| Formula | Symmetry | System | Functional | Remark | Result |
|---|---|---|---|---|---|
| ordered Sn2CdTe1.5S1.5 | Amm2 | - | HISS | - | density of states within about 0.4 eV of the Fermi level 0.069 states/eV per atom |
| Hf6ZrNbN8 | Cm | - | hybrid DFT (HSE06) | - | density of states within about 0.4 eV of the Fermi level 0.274 states/eV per atom |
| Ra2CuPoO6 | Fm-3m | neutral antisite Po on the Cu sublattice (Po_Cu), 40 atoms per supercell | DFT (PBEsol) | - | density of states within about 0.4 eV of the Fermi level 0.186 states/eV per atom |
| ordered NbAs0.125P0.875 | Cmm2 | neutral antisite As on the Nb sublattice (As_Nb) (site 2 of 5), 32 atoms per supercell | DFT (PBEsol) | - | density of states within about 0.4 eV of the Fermi level 0.361 states/eV per atom |
| C15 NbCo2 | Fd-3m | Rh substituting for Nb, 1 in 8 | HSE12s | doubtful: the cells may be in different spin or electronic states, so their differences needn't come from the stated change | density of states within about 0.4 eV of the Fermi level 0.405 states/eV per atom; net spin moment of the cell 38.02 μB |
| Fe3Co2Ni3 | P4mm | - | DFT (r2SCAN) | - | density of states within about 0.4 eV of the Fermi level 0.790 states/eV per atom; spin polarisation near the Fermi level -65.54 %; largest spin moment on one atom 2.856 μB |
| Ta6WC7 | P-1 | neutral H interstitial defect (H_i), 42 atoms per supercell | DFT (PBEsol) | doubtful: it relaxed to a cell whose proportions differ from the given one's by over 8% | density of states within about 0.4 eV of the Fermi level 0.323 states/eV per atom |
| TaNbCr3Ni | P2/m | - | DFT (r2SCAN) | doubtful: the cells may be in different spin or electronic states, so their differences needn't come from the stated change | density of states within about 0.4 eV of the Fermi level 1.159 states/eV per atom |